According to DFT (PBEsol), tetragonal Fe$_{2}$ZnSi (P4/mmm) has a V/N of 11.0 Å³/atom. According to DFT (PBEsol), rhombohedral MgZrO$_{3}$ (R3c) has a V/N of 11.4 Å³/atom. At the r2SCAN+rVV10 level, Pt2Mo-type MoNi2 (Immm) shows a V/N of 11.9 Å³/atom. According to r2SCAN meta-GGA, La2TaNbO8 (Cm) (2 + 2 superlattice) has a V/N of 13.7 Å³/atom. At the HSE06 hybrid DFT level, tetragonal LaPd$_{2}$SbP (P4/nmm) shows a V/N of 20.3 Å³/atom. According to PET-OMat-S (machine-learned potential), orthorhombic HfTiIr (Imma) has a V/N of 17.4 Å³/atom. At the DFT (PBEsol) level, CrAu5 (Cmmm) shows a V/N of 16.6 Å³/atom. According to HSE06 hybrid DFT, LaYOs4 (F-43m) (1 + 1 superlattice) has a V/N of 18.4 Å³/atom.